Calculated properties

Rb₂SrThS₄ (P2/m), point defect Nb_Th; r²SCAN+rVV10 with HSE06 band edges (remark: further charges may be stable); transition level above valence band (+1/0) 1.57 eV; transition level below conduction band (+1/0) 1.64 eV; transition level above valence band (0/-1) 2.57 eV; transition level below conduction band (0/-1) 0.64 eV
monoclinic ZrO2 (P21/c), Al on Zr's site next to Sr on Zr's site; PBE0 (remark: the host may rearrange around Al_Zr–Sr_Zr(0); the host may rearrange around Al_Zr–Sr_Zr(-1)); transition level above valence band (0/-1) 1.00 eV
bixbyite In₂O₃ (Ia3̄), Mo_In–Oᵢ center; HSE06 hybrid DFT; transition level above valence band (+3/+1) 1.17 eV; transition level below conduction band (+3/+1) 1.43 eV; transition level above valence band (+1/0) 2.33 eV; transition level below conduction band (+1/0) 0.28 eV
Ca2ZnO3 (Cmc21), Li on Zn's site; r²SCAN with HSE06 band edges; transition level above valence band (0/-1) 1.24 eV; transition level below conduction band (0/-1) 2.83 eV
hexagonal La₂O₃ (P3̄m1), Hf_La–Si_La center; HSE06 hybrid DFT (remark: the host may rearrange around Hf_La–Si_La(0); Hf_La–Si_La(-2) has rearranged away from the named sites; the host may rearrange around Hf_La–Si_La(-2)); transition level above valence band (0/-2) 4.84 eV; transition level below conduction band (0/-2) 0.46 eV
AgPO₃ (P2₁/c), point defect F_O, reduced coordinates (0.38, 0.73, 0.06), position 4e; r²SCAN with HSE06 band edges; transition level above valence band (+1/-1) 2.83 eV; transition level below conduction band (+1/-1) 0.99 eV
hexagonal BN, Be_B–C_B center; PBE0; transition level above valence band (0/-1) 5.24 eV
Sr₄Hf₃SnO₁₂ (P1̄), point defect N_O, site multiplicity 2, Wyckoff letter i, coordinates 0.22, 0.28, 0.46; HSE06 hybrid DFT; transition level above valence band (+1/0) 1.43 eV; transition level below conduction band (+1/0) 4.50 eV; transition level above valence band (0/-1) 2.20 eV; transition level below conduction band (0/-1) 3.73 eV